| Crystal | Case | Theory | Remark | Result |
|---|---|---|---|---|
| Si–Si bond breaking by HF attack on SiH2(SiH3)-SiH3 in water (cluster model for Si) | 1 extra explicit H2O, etchant concentration 1 mol/L, stepwise via adduct | DLPNO-CCSD(T)/CBS//B3LYP-D4 plus ωB97M-V/SMD solvation | this method missed its lab check; a structure keeps a stray imaginary mode | ΔG of the adduct intermediate with respect to the separate reactants at 25 °C 148.9 kJ mol⁻¹ |
| Ga–N bond cleavage in Ga(OH)2(H2O)-NHGa(OH)2(H2O) (GaN cluster model) by acetic acid in aqueous solution | 1 M etchant, 3 more waters treated explicitly, bond from the metal to the incoming group forms first | LC-ωPBE-D3(BJ)/SMD//B3LYP-D4 | this method missed its lab check; includes the metal's uptake of water; the metal may hold too few waters; forms with a further bridge, which can be much lower, were left out | ΔG(INT) relative to isolated reactants (bond unbroken, new metal-bound group other than H₂O, T = 25 °C) -17.2 kJ mol⁻¹ |
| OH⁻-mediated In–Sb bond scission in the InSb model cluster InCl2(H2O)-SbH2 in water | hydrolysis in 1 M etchant with 3 extra explicit solvent waters | ωB97M-V/C-PCM//B3LYP-D4 | this method missed its lab check; includes the metal's uptake of water; the metal may hold too few waters | ΔG(INT) vs. separated reactants, bond cleaved and no new non-water ligand on the metal, 25 °C 26.8 kJ mol⁻¹ |
| Ga–P bond scission in Ga(OH)2(H2O)-PH2, a molecular model of GaP, via acidic hydrolysis with H3O⁺ in water | hydrolysis in 1 M etchant with 4 extra explicit solvent waters | PBE0-D3(BJ)/SMD//B3LYP-D4 | this method missed its lab check; includes the metal's uptake of water; the metal may hold too few waters | relative Gibbs free energy of the intermediate at 25 °C (bond not yet cleaved, nothing new on the metal centre apart from water, separated reactants = 0) -3.8 kJ mol⁻¹ |
| aqueous cleavage of the Si-F bond of Si(OSiH3)3-F (a cluster model of fluorinated SiO2) by H3PO4 | 3 extra explicit H2O, [etchant] = 1 M, associative pathway | r2SCAN-D4/SMD//B3LYP-D4 | this method missed its lab check | ΔG of the adduct intermediate with respect to the separate reactants at 25 °C 31.7 kJ mol⁻¹ |
| the aqueous cleavage of the Si-Br bond of Si(SiH3)3-Br (a cluster model of silicon after a halogen's etch) by HF2⁻ | no further explicit waters, etchant at 1 mol/L, associative path | DLPNO-CCSD(T)/CBS//B3LYP-D4 plus ωB97M-V/SMD solvation | this method missed its lab check; with so few waters the separated reactants lie too high, so the etchant seems too reactive | ΔG of the adduct intermediate with respect to the separate reactants at 25 °C -28.9 kJ mol⁻¹; Gibbs free energy of the product complex relative to the separated reactants at 25 °C -39.8 kJ mol⁻¹ |
| HF2⁻ etching step on Si(OH)2-O in the Si(OH)2O(SiH2O)4 ring model of SiO2, cleaving its Si-O bond in water | 3 extra explicit H2O, [etchant] = 1 M, associative pathway | ωB97M-V/SMD//B3LYP-D4 | this method missed its lab check | ΔG of the adduct intermediate with respect to the separate reactants at 25 °C 15.6 kJ mol⁻¹ |
| aqueous-phase Si–Br cleavage through HF attack on a Si(SiH3)3–Br cluster representing silicon after halogen etching | 6 extra explicit H2O, [etchant] = 1 M, associative pathway | ωB97M-V/SMD//B3LYP-D4 | this method missed its lab check | ΔG of the adduct intermediate with respect to the separate reactants at 25 °C -8.2 kJ mol⁻¹; Gibbs free energy of the product complex relative to the separated reactants at 25 °C -24.4 kJ mol⁻¹ |